DFT results

Q: What does DFT (r2SCAN) give for a Sn_Ga center (site 1 of 2) in As4BGa2In (Pm) (1-in-8 replacement)?
A: The calculated HOMO-LUMO gap is 0.000 eV.

Task: estimate the DFT-PBE result for the (11-20) face of BGaP2 (P3m1) (3.5 Å slab).
Answer: E_vac − E_VBM 5.6 eV

Task: estimate the DFT-PBE result for As2GaIn3P2 (Fmm2).
Answer: shear modulus (VRH average) 30.98 GPa, Young's modulus E in the Hill approximation 78.51 GPa, excess enthalpy over a mechanical mixture of P-4m2 In2PAs and P-4m2 Ga2PAs 9.063 meV atom⁻¹, ν (Hill average) 0.267, estimated Vickers hardness (empirical correlation) 4.678 GPa and polycrystalline longitudinal sound velocity 4.453 km/s

Task: estimate the DFT-PBE result for a B_Ge center in diamond-cubic germanium (Fd-3m) (1-in-54 replacement) (remark: doubtful).
Answer: substitutional energy 1.1 eV